Computed values

Ge3 Ni1 Pd3 Si1 (Pm, #6) | optB86b-vdW (remark: doubtful: it includes the strain energy of another functional's geometry) | energy of mixing from Pd4SiGe3 and Ni4SiGe3 in the P21/m structure: 15.15 meV/atom